Simulation summary

Task: estimate the collision theory for hard spheres 5 Å across result for the gas-phase oxidative addition Rh(acac)(CO) + HBr → RhH(acac)Br(CO) (acac: acetylacetonate) (remark: not checked against measurements; no saddle was found, and the real rate may be far lower; may be far slower at low pressure).
Answer: decadic logarithm of an upper limit on the reaction rate constant in cm³ per molecule per second at 100 °C in the high-pressure limit -9.5, decadic logarithm of an upper limit on the reaction rate constant in cm³ per molecule per second at 200 °C in the high-pressure limit -9.5, decadic logarithm of an upper limit on the reaction rate constant in cm³ per molecule per second at 300 °C in the high-pressure limit -9.5 and decadic logarithm of an upper limit on the reaction rate constant in cm³ per molecule per second at 400 °C in the high-pressure limit -9.4

Task: estimate the collision-limit rate theory on ωB97M-V//ωB97X-D3(BJ) result for the homogeneous gas-phase protolytic reaction between Ti(NH<sub>2</sub>)<sub>2</sub>F<sub>2</sub> and NH<sub>3</sub> producing Ti(NH<sub>2</sub>)<sub>3</sub>F and HF (remark: this method missed its lab check on rates; no saddle was found, and the real rate may be far lower).
Answer: decadic logarithm of an upper limit on the reaction rate constant in cm³ per molecule per second at 100 °C in the high-pressure limit -24.4, decadic logarithm of an upper limit on the reaction rate constant in cm³ per molecule per second at 200 °C in the high-pressure limit -21.2, decadic logarithm of an upper limit on the reaction rate constant in cm³ per molecule per second at 300 °C in the high-pressure limit -19.1 and decadic logarithm of an upper limit on the reaction rate constant in cm³ per molecule per second at 400 °C in the high-pressure limit -17.6

Task: estimate the collision-limit rate theory on r2SCAN-D4//ωB97X-D3(BJ) result for the gas-phase ligand exchange TaH2Cl3 + AlH3 → TaH3Cl2 + AlH2Cl (remark: not checked against measurements; no saddle was found, and the real rate may be far lower; the pair may be trapped as a complex).
Answer: decadic logarithm of an upper limit on the reaction rate constant in cm³ per molecule per second at 100 °C in the high-pressure limit -9.4, decadic logarithm of an upper limit on the reaction rate constant in cm³ per molecule per second at 200 °C in the high-pressure limit -9.3, decadic logarithm of an upper limit on the reaction rate constant in cm³ per molecule per second at 300 °C in the high-pressure limit -9.3 and decadic logarithm of an upper limit on the reaction rate constant in cm³ per molecule per second at 400 °C in the high-pressure limit -9.3

Q: What does collision-limit rate theory on ωB97M-V//ωB97X-D3(BJ) give for the exchange reaction TaH<sub>2</sub>F<sub>3</sub>(g) + AlH<sub>3</sub>(g) → TaH<sub>3</sub>F<sub>2</sub>(g) + AlH<sub>2</sub>F(g) (remark: not checked against measurements; no saddle was found, and the real rate may be far lower; the pair may be trapped as a complex)?
A: The decadic logarithm of an upper limit on the reaction rate constant in cm³ per molecule per second at 100 °C in the high-pressure limit is -9.4, the decadic logarithm of an upper limit on the reaction rate constant in cm³ per molecule per second at 200 °C in the high-pressure limit is -9.3, the decadic logarithm of an upper limit on the reaction rate constant in cm³ per molecule per second at 300 °C in the high-pressure limit is -9.3 and the decadic logarithm of an upper limit on the reaction rate constant in cm³ per molecule per second at 400 °C in the high-pressure limit is -9.2.